DFT results

crystal	symmetry	system	experiment	theory	remark	result
polar orthorhombic hafnium oxide	Pca2$_{1}$	+1.5% isotropic strain within the (001) plane	unstrained HfO2 (phase not stated): smallest direct gap 5.9 eV	HSE06@PBE	-	calculated minimum direct band gap 6.546 eV
SiC (silicon carbide)	P$\bar{6}$m2	uniaxial strain ε = +2% along [1$\bar{1}$00]	unstrained SiC (3C, F-43m): smallest direct gap 6.0 eV (298 K)	LAK	-	calculated minimum direct band gap 2.339 eV
TaSnS4	-	sheet, on the lattice of TaSnSe4	-	PW91	-	work function 5.64 eV
Hf$_{3}$N$_{4}$Zr	Cmmm	pressurized to 6 GPa	-	LAK	-	D(E) averaged from about 0.2 eV below to about 0.2 eV above E$_{F}$ 0.303 states/eV per atom
AlN$_{3}$Sc$_{2}$	R3	-	-	PET-OMat-S (machine-learned potential)	-	formation enthalpy -1.60 eV per atom
AgAl3	P4/mmm	-	-	PBE	-	density 4.674 g/cm³; average nearest-neighbour interatomic distance 2.861 angstrom; lattice parameter along the a axis 2.878 angstrom; lattice parameter c 8.099 angstrom; mean distance d$_{avg}$ of the 12 nearest atoms from the Ag site 2.863 angstrom
F$_{3}$RbTa	Pm$\bar{3}$m	-	-	r²SCAN	doubtful: a missing or small moment may come from starting with too little spin, or none	calculated E$_{gap}$ 0.00 eV
RbCoTiF7	Cmcm	-	-	r²SCAN	-	largest local magnetic moment (spin contribution) 2.760 μ_B